{"compound": "dissociative electron attachment to gas-phase Nb(OH) giving Nb⁻ + OH", "method": "ωB97M-V//ωB97X-D3(BJ)", "remark": "not checked against measurements; an atom's spin-orbit lowering may be too small", "thermodynamic threshold energy at 0 K [eV]": 4.00}
{"compound": "RuBr⁻ + O dissociation channel of electron attachment to an isolated RuOBr molecule", "method": "CCSD(T)//ωB97X-D3(BJ)", "remark": "not checked against measurements; some of this molecule's thresholds have a large triples correction; a ground state's spin is unsure", "thermodynamic threshold energy at 0 K [eV]": 3.17}
{"compound": "the gas-phase ion-pair formation e⁻ + TaO(OMe)2 → TaO(OMe)⁺ + OCH3⁻ + e⁻", "method": "r2SCAN-D4//ωB97X-D3(BJ)", "remark": "not checked against measurements", "thermodynamic threshold energy at 0 K [eV]": 10.71}
{"compound": "gas-phase dissociative ionization e⁻ + Ir(EtCp)(CO)2 → Ir(CO)2 + EtCp⁺ + 2 e⁻", "method": "ωB97M-V//ωB97X-D3(BJ)", "remark": "not checked against measurements; a ground state's spin is unsure", "thermodynamic threshold energy at 0 K [eV]": 11.97}